DFT results

crystal & symmetry & system & functional & calculated E$_{gap}$ [eV] \\
\hline
monoclinic C$_{4}$H$_{8}$N$_{2}$OS & P2$_{1}$/c, No. 14 & at 2 GPa & HSE06+D3(BJ) & 4.0 \\